{"formula": "monoclinic ZrO2", "case": "Mg-on-Zr substitution adjacent to a Nb-on-Zr substitution, charge -2, spin 1/2, about C1 symmetry, nucleus: Nb with 7 O at 1.99 to 2.28 Å, part of the defect and with the most spin", "xc": "PBEsol on HSE06 geometries", "remark": "not checked against measurements", "nuclear quadrupole coupling constant for niobium-93 [MHz]": 104}